With DFT-PBEsol, we obtain for Ni4 Rh5 [I4/mmm] a lattice constant a of 7.793 Å, a lattice constant c of 3.634 Å, a density of 11.28 g/cm³, a mean distance to the nearest neighbour of 2.568 Å and a shortest distance between two atoms of 2.567 Å.
Calculations on Ba2Au6Tl5In [Pm] with DFT-r2SCAN yield a bulk modulus of 50 GPa.
With HSE06+D3(BJ), we obtain for S8 Ta2 V1 W1 [P-6m2] a spin polarisation near the Fermi level of -32.09 % and a largest spin moment on one atom of 1.137 μB.
Calculations on Mg1 Pt2 Ti2 [P4/mbm] with DFT-r2SCAN yield a volume of 17 Å³ per atom.
With DFT-r2SCAN, we obtain for a neutral Ge monovacancy (VGe) (site 5 of 8) in Ge2 Si1 [Pmm2] (48-atom cell, Si-rich) a defect formation energy of 3.4 eV.
With SOGGA, we obtain for K2 La1 O4 Y1 [P2/m] a calculated widest gap near the Fermi level of 3.470 eV and a calculated gap between filled and empty levels of 3.470 eV.
Calculations on Bi1 Hf2 Sb1 Ti4 [P-1] with DFT-PBEsol yield a calculated band gap of 0.0 eV.
With DFT-PBEsol, we obtain for the Ag2 K1 O4 V1 (100) surface [I-42m] (5.8 Å film) a calculated band gap of 1.0 eV.
Calculations on Ag1 Cu1 Sc1 Y1 [F-43m] with SevenNet-l3i5 (machine-learned potential) yield an energy of formation of -0.3 eV per atom.
With DFT-HSE06, we obtain for the (001) surface of TiVSn [I4/mmm] (7.1 Å film) a calculated band gap of 0.0 eV.
With DFT-r2SCAN, we obtain for the Au3 In1 Pd1 (010) surface [Cmcm] (10.7 Å film) a mean distance to the nearest neighbour of 2.851 Å, a distance between the film's outermost nuclei of 8.496 Å and a shortest distance between two atoms of 2.851 Å.
Calculations on the Nb4 Pt1 Ta5 (101) surface [P4/mmm] (9.6 Å film) with OFR2 yield a density of states within about 0.2 eV of the Fermi level of 0.987 states/eV per atom.